Calculated properties

Task: estimate the PET-MAD-S 1.6+D3(BJ) (machine-learned potential) result for a sheet of As5P (space group Aem2) (2 layers).
Answer: cleavage energy Ecl 0.51 J/m^2

Q: What does LDA give for ReOCl4 (space group I4)?
A: The maximum atom-resolved spin moment is 0.603 μB.